Simulation summary

* (11-2) Hf1 La1 O6 Sr1 Y1 surface (space group P21): DFT-r2SCAN γ_surf 1.31 J m-2
* YPd4Ga3 (space group P63/mmc), (11-20) surface: DFT-r2SCAN γ_surf 1.21 J m-2